DFT results

According to r2SCAN+rVV10 on rev-vdW-DF2 geometries, an ordered monolayer of the phosphonic acid C6H7O3P (R-PO(OH)2 → RPO3H* + ½ H2, R = phenyl) on clean Rh(111) single-crystal surface (Γ = 3.22 molecules nm⁻², 1/cell) (remark: not checked against measurements) has a reaction energy per molecule (from the uncoated surface and the gas, negative if favourable) of -2.04 eV and a work function of the uncoated surface of 5.25 eV. At the BEEF-vdW on rev-vdW-DF2 geometries level, an ordered monolayer of the thiol C10H5F17S (R-SH → RS* + H*, R = 1H,1H,2H,2H-perfluorodecyl, H* on a surface anion) on clean MgO(100) (Γ = 3.79 molecules nm⁻², 2/cell) (remark: not checked against measurements; protons moved, so the layer isn't quite the equation's product) shows a reaction energy per molecule (from the uncoated surface and the gas, negative if favourable) of -1.29 eV.